Simulation summary

Compound  Symmetry  System  Method  Remark  Result  experiment
Cd5SSe4  Cm  Ga substituting for Cd (site 1 of 5), 1 in 15  WC  -  theoretical maximum gap around the Fermi energy 0.382 eV; theoretical energy gap between occupied and unoccupied states 0.000 eV  -
In4Ga2P5As  No. 6  neutral Ga_In defect (site 2 of 4), 24-atom cell  HSE06 hybrid DFT  -  theoretical maximum gap around the Fermi energy 1.244 eV; theoretical energy gap between occupied and unoccupied states 1.244 eV  -
AgAlTe2 (silver aluminum telluride)  No. 122  Mo_Ag defect, 1 in 8  r2SCAN meta-GGA  -  theoretical maximum gap around the Fermi energy 0.739 eV; theoretical energy gap between occupied and unoccupied states 0.739 eV  undoped AgAlTe2 (I-42d): band gap 2.27 eV
Ga3BAs4  No. 1  Te_B defect, 1 in 4  HISS  -  theoretical maximum gap around the Fermi energy 0.768 eV; theoretical energy gap between occupied and unoccupied states 0.768 eV; total spin moment per cell 1 μB; highest spin magnetic moment among all atomic sites 0.266 μB  -
Na2ZrF6  P-31m  neutral Ar interstitial, 27-atom cell  DD-r2SCANH  -  theoretical maximum gap around the Fermi energy 12.74 eV; theoretical energy gap between occupied and unoccupied states 12.74 eV  -
InSbF6  C2/m  -  r2SCAN meta-GGA  -  theoretical maximum gap around the Fermi energy 3.435 eV; theoretical energy gap between occupied and unoccupied states 3.435 eV  -
SrAg2SeTe  P3m1  neutral Se-on-Ag antisite (next to 3 Ag, 3 Se and 1 Te), 30-atom cell  TPSSh  -  theoretical maximum gap around the Fermi energy 1.055 eV; theoretical energy gap between occupied and unoccupied states 0.000 eV  -
KBiSSe  No. 160  -  HSE06 hybrid DFT  -  theoretical maximum gap around the Fermi energy 1.914 eV; theoretical energy gap between occupied and unoccupied states 1.914 eV  -
In3Ga5N8  No. 6  neutral v_In defect (site 2 of 3), 32-atom cell  HISS  doubtful: the moment doesn't fit the electron count, so bands are partly filled on this k-mesh  theoretical maximum gap around the Fermi energy 0.521 eV; theoretical energy gap between occupied and unoccupied states 0.000 eV; total spin moment per cell 2 μB; highest spin magnetic moment among all atomic sites 0.730 μB  -
Mg3MoN4  No. 31  -  RS-DDH  -  theoretical maximum gap around the Fermi energy 4.573 eV; theoretical energy gap between occupied and unoccupied states 4.573 eV  -
Hf2WIrO8  No. 65  neutral v_O defect (next to 2 Hf and 1 Ir), 24-atom cell  GAM  doubtful  theoretical maximum gap around the Fermi energy 0.560 eV  -
MgZn5Se2Te4  No. 156  -  HSE06 hybrid DFT  -  theoretical maximum gap around the Fermi energy 1.694 eV; theoretical energy gap between occupied and unoccupied states 1.694 eV  -
Tl2PbZrSe4  No. 15  -  DD-PBE0  -  theoretical maximum gap around the Fermi energy 0.995 eV; theoretical energy gap between occupied and unoccupied states 0.995 eV  -
Ag2HgO4  No. 88  -  rVV10  -  theoretical maximum gap around the Fermi energy 0.791 eV; theoretical energy gap between occupied and unoccupied states 0.791 eV  -
ScCuSe2  P2/m  Sb substituting for Se (next to 2 Cu and 3 Sc), 1 in 16  HSE06 hybrid DFT  -  theoretical maximum gap around the Fermi energy 0.548 eV; theoretical energy gap between occupied and unoccupied states 0.000 eV  -
haradaite (SrVSi2O7)  -  P_O defect (site 4 of 4), 1 in 28  vdW-DF2  doubtful  theoretical maximum gap around the Fermi energy 0.693 eV  -